DFT results

When PbMg2O4 (Imma, #74) is calculated with r²SCAN, the shear elastic modulus is 64 GPa and the elastic modulus is 164 GPa.
We ran r²SCAN on Fe5Co4 (I4/mmm, #139) and found that its shear elastic modulus is 112 GPa and its elastic modulus is 282 GPa.
When Cs3PbLa4Ta5O21 (P1, #1) is calculated with r²SCAN, the shear elastic modulus is 21 GPa and the elastic modulus is 54 GPa.
When BaSi5BO2N7 (P1) is calculated with r²SCAN, the shear elastic modulus is 115 GPa and the elastic modulus is 285 GPa.
We ran r²SCAN on AgInSiS4 (I-4, #82) and found that its shear elastic modulus is 15 GPa and its elastic modulus is 39 GPa.
When LiTh2N3 (Immm, #71) is calculated with GGA-PBEsol, the shear elastic modulus is 74 GPa and the elastic modulus is 192 GPa.
When tetragonal Lu2Ge2O7 is calculated with r²SCAN, the shear elastic modulus is 69 GPa and the elastic modulus is 180 GPa.
We ran r2SCAN+U on V2Si4O13 (C2, #5) and found that its shear elastic modulus is 25 GPa and its elastic modulus is 59 GPa.
We ran r²SCAN on BaSe3 (P-421m, #113) and found that its shear elastic modulus is 20 GPa and its elastic modulus is 51 GPa.
When Ti2TaN3 (C2/m, #12) is calculated with r²SCAN, the shear elastic modulus is 181 GPa and the elastic modulus is 454 GPa.
When Ti8VB18 (R-3m, #166) is calculated with r²SCAN, the shear elastic modulus is 265 GPa and the elastic modulus is 596 GPa.
We ran r²SCAN on Nb2CoAl3 (P4332, #212) and found that its shear elastic modulus is 124 GPa and its elastic modulus is 301 GPa.
When BaIr4Al4 (P4/mmm, #123) is calculated with r2SCAN+rVV10, the shear elastic modulus is 48 GPa and the elastic modulus is 113 GPa.
We ran r²SCAN on KCuZrS3 (Cmcm, #63) and found that its shear elastic modulus is 28 GPa and its elastic modulus is 68 GPa.
When Cs3NaCd4Te6 (F222) is calculated with r2SCAN+rVV10, the shear elastic modulus is 9 GPa and the elastic modulus is 22 GPa.
When ScTiSi (P4/nmm, #129) is calculated with r²SCAN, the shear elastic modulus is 60 GPa and the elastic modulus is 151 GPa.
We ran r²SCAN on ScNi4In (F-43m) and found that its shear elastic modulus is 70 GPa and its elastic modulus is 184 GPa.
When Be3N2 (R-3c, #167) is calculated with r²SCAN, the shear elastic modulus is 145 GPa and the elastic modulus is 356 GPa.
We ran r²SCAN on SrHf(AsO4)2 (C2/m) and found that its shear elastic modulus is 38 GPa and its elastic modulus is 94 GPa.
When Lu3HfV4O12 (P21/m, #11) is calculated with r2SCAN+U, the shear elastic modulus is 80 GPa and the elastic modulus is 210 GPa.
When Ba2Sr4AlSiO9F (I-4, #82) is calculated with r²SCAN, the shear elastic modulus is 58 GPa and the elastic modulus is 145 GPa.
We ran r2SCAN+rVV10 on Bi3O4Cl (P2/c, #13) and found that its shear elastic modulus is 22 GPa and its elastic modulus is 57 GPa.
When Ti9C6Bi2 (C2/m, #12) is calculated with r²SCAN, the shear elastic modulus is 91 GPa and the elastic modulus is 227 GPa.
We ran r²SCAN on Cs11La13N2Se3S20 (Pm, #6) and found that its shear elastic modulus is 21 GPa and its elastic modulus is 53 GPa.